First-principles data

Task: estimate the r2SCAN+rVV10 result for an inhibitor layer of (dimethylamino)trimethylsilane (bound by SiMe3(NMe2) + H* → SiC3H9* + C2H7N) on amorphous InGaZnO4 with 6.9 OH per 100 Å² of surface (1.16 nm² cell, 0.9 molecules per nm²) (remark: one patch of a glass that a learned potential made; the slab has a lower form).
Answer: A_vdW/A_surface, with A_vdW the area covered by the molecules' van der Waals spheres 0.23, largest opening diameter 9.3 Å and mean thickness of the molecular layer, from the surface to each molecule's top atom 3.2 Å

Task: estimate the r2SCAN+rVV10 result for a C atom (in a molecule with no bond to the surface; bonded to 3 H and N; one of 8 alike) of intact adsorbed Mo(NMe2)4 on a-SiO2 functionalized with OH at 4.1 groups/nm² (coverage 0.69 per nm²) (remark: one small patch, and a learned potential made the glass; the surface is metastable, as it has a lower form; at best metastable, as a reacted form is lower).
Answer: length of the shortest carbon–hydrogen bond 1.09 Å, d_max(C–H) 1.10 Å, length of the C–N bond 1.47 Å and Δz above the uppermost heavy atom of the adsorbate-free surface 0.3 Å